{"formula": "one Pd atom on free-standing monolayer h-BN with a four-atom hole (one N and its three neighbours) whose 6 rim atoms each carry one H", "xc": "r2SCAN+rVV10", "remark": "not checked against measurements", "barrier to cross the sheet from its landing position [eV]": 0.50}
{"formula": "single Mo atom on freestanding 1H-phase WS2 monolayer with two S vacancies on opposite faces at nearest sites", "xc": "r2SCAN+rVV10", "remark": "not checked against measurements; assumes that the spin changes freely", "barrier to cross the sheet from its landing position [eV]": 3.37}
{"formula": "lone copper atom on a free-standing one-layer 1H-MoSe2 membrane with one missing Se atom in the top face", "xc": "r2SCAN+rVV10", "remark": "not checked against measurements", "ΔE‡ for downward passage through the sheet, relative to the landing site on the upper face [eV]": 3.36, "permeation barrier through the sheet from the lower side, relative to the adsorption site where the atom lands [eV]": 2.00}
{"formula": "one Mo atom on free-standing pristine graphene", "xc": "HSE06+rVV10 on r2SCAN+rVV10 geometries", "remark": "not checked against measurements; assumes that the spin changes freely", "barrier to cross the sheet from its landing position [eV]": 7.73}
{"formula": "lone Re atom on a one-layer-thick, defect-free h-BN membrane without a substrate", "xc": "rev-vdW-DF2 on r2SCAN+rVV10 geometries", "remark": "not checked against measurements; assumes that the spin changes freely", "barrier to cross the sheet from its landing position [eV]": 4.31}
{"formula": "one Rh atom on free-standing pristine monolayer 1H-TaS2", "xc": "RPBE on rev-vdW-DF2 geometries", "remark": "not checked against measurements; a trap on the path costs more to leave", "barrier to cross the sheet from its landing position [eV]": 2.47}
{"formula": "isolated chromium atom on a free-standing hexagonal BN monolayer with a divacancy", "xc": "RPBE on r2SCAN+rVV10 geometries", "remark": "not checked against measurements; leaving the opening costs more", "barrier to cross the sheet from its landing position [eV]": 0.19}
{"formula": "single K atom on freestanding 1H-WS2 monolayer with two adjacent S column vacancies (four S atoms missing)", "xc": "r2SCAN+rVV10", "remark": "not checked against measurements", "barrier to cross the sheet from its landing position [eV]": 5.55}
{"formula": "one Ag atom on free-standing pristine monolayer 1H-MoS2, at 2% biaxial tension", "xc": "RPBE on r2SCAN+rVV10 geometries", "remark": "not checked against measurements", "barrier to cross the sheet from its landing position [eV]": 5.20}
{"formula": "one K atom on an ideal, vacancy-free GaS ML membrane (freestanding)", "xc": "RPBE on r2SCAN+rVV10 geometries", "remark": "not checked against measurements", "barrier to cross the sheet from its landing position [eV]": 4.43}
{"formula": "one Nb atom on substrate-free monolayer 1H-MoS2 with an isolated O_S point defect in the top S sublayer", "xc": "rev-vdW-DF2 on r2SCAN+rVV10 geometries", "remark": "not checked against measurements; a trap on the path costs more to leave; from below, a trap on the path costs more to leave; assumes that the spin changes freely", "ΔE‡ for downward passage through the sheet, relative to the landing site on the upper face [eV]": 2.38, "permeation barrier through the sheet from the lower side, relative to the adsorption site where the atom lands [eV]": 1.65}
{"formula": "one Ni atom on free-standing monolayer 1T-PtSe2 with one Se vacancy in the upper face", "xc": "r2SCAN+rVV10", "remark": "not checked against measurements", "ΔE‡ for downward passage through the sheet, relative to the landing site on the upper face [eV]": 1.23, "permeation barrier through the sheet from the lower side, relative to the adsorption site where the atom lands [eV]": 0.03}
{"formula": "single Fe atom on freestanding pristine monolayer 1T-HfSe2", "xc": "r2SCAN+rVV10", "remark": "not checked against measurements", "barrier to cross the sheet from its landing position [eV]": 2.22}
{"formula": "one rhodium atom on an unsupported 1T-SnS2 monolayer with two sulfur vacancies, one on each side, at the closest possible distance", "xc": "rev-vdW-DF2 on r2SCAN+rVV10 geometries", "remark": "not checked against measurements", "barrier to cross the sheet from its landing position [eV]": 2.01}
{"formula": "one Ag atom on substrate-free monolayer 1H-WS2 with an isolated O_S point defect in the top S sublayer", "xc": "HSE06+rVV10 on r2SCAN+rVV10 geometries", "remark": "not checked against measurements", "ΔE‡ for downward passage through the sheet, relative to the landing site on the upper face [eV]": 6.94, "permeation barrier through the sheet from the lower side, relative to the adsorption site where the atom lands [eV]": 6.89}
{"formula": "one Ag atom on substrate-free graphene with a V6 hole (one C6 ring removed) and one H attached to each of its 6 rim atoms", "xc": "r2SCAN+rVV10", "remark": "not checked against measurements", "barrier to cross the sheet from its landing position [eV]": 1.30}
{"formula": "single K adatom on freestanding single-layer h-BN with an N-centred tetravacancy (central N and its three neighbours removed)", "xc": "RPBE on r2SCAN+rVV10 geometries", "remark": "not checked against measurements; leaving the opening costs more", "barrier to cross the sheet from its landing position [eV]": 0.71}
{"formula": "single Mo adatom on free-standing pristine monolayer 1H-MoS2 under 2% biaxial tensile strain", "xc": "RPBE on r2SCAN+rVV10 geometries", "remark": "not checked against measurements; a trap on the path costs more to leave; assumes that the spin changes freely", "barrier to cross the sheet from its landing position [eV]": 1.31}
{"formula": "single K atom on freestanding 1H-phase MoTe2 monolayer with two Te vacancies on opposite faces at nearest sites", "xc": "RPBE on r2SCAN+rVV10 geometries", "remark": "not checked against measurements; the highest hop lies on one face, not in the crossing", "barrier to cross the sheet from its landing position [eV]": 2.74}
{"formula": "one Pb atom on free-standing monolayer 1H-WSe2 with two Se vacancies, one in each face and as close as they can be", "xc": "RPBE on r2SCAN+rVV10 geometries", "remark": "not checked against measurements", "barrier to cross the sheet from its landing position [eV]": 3.89}
{"formula": "single Fe atom on freestanding 1H-phase WS2 monolayer with two S vacancies on opposite faces at nearest sites", "xc": "r2SCAN+rVV10", "remark": "not checked against measurements", "barrier to cross the sheet from its landing position [eV]": 3.14}
{"formula": "single Li atom on freestanding pristine monolayer 1T-HfSe2", "xc": "HSE06+rVV10 on r2SCAN+rVV10 geometries", "remark": "not checked against measurements; may not be converged", "barrier to cross the sheet from its landing position [eV]": 3.36}
{"formula": "isolated Sn atom on substrate-free single-layer h-BN with a 21.8° misorientation tilt boundary of pentagons and heptagons having homonuclear N-N bonds", "xc": "HSE06+rVV10 on r2SCAN+rVV10 geometries", "remark": "not checked against measurements", "ΔE‡ for downward passage through the sheet, relative to the landing site on the upper face [eV]": 4.06, "permeation barrier through the sheet from the lower side, relative to the adsorption site where the atom lands [eV]": 4.06}
{"formula": "one Pt atom on free-standing pristine monolayer 1H-NbS2", "xc": "r2SCAN+rVV10 on rev-vdW-DF2 geometries", "remark": "not checked against measurements; noisy, as this method makes the sheet falsely magnetic", "barrier to cross the sheet from its landing position [eV]": 2.38, "activation energy for penetration of the sheet from its lowest-energy site [eV]": 2.53}